DFT results

Within HSE06 on r2SCAN geometries, a Ga atom (bonded to 4 O; 2.85 Å from the defect) at an O vacancy holding one H (charge +1; as H on metal; the missing O was bonded to 2 Ga and 1 Zn; nearest metals Ga at 1.8 Å, Zn at 2.0 Å, Ga at 2.8 Å, Zn at 3.2 Å and In at 3.3 Å) in amorphous-phase InGaZnO4 (remark: such values missed their lab check; a learned potential made the glass) is found to have a gallium-71 quadrupolar coupling C_Q of -24.9 MHz.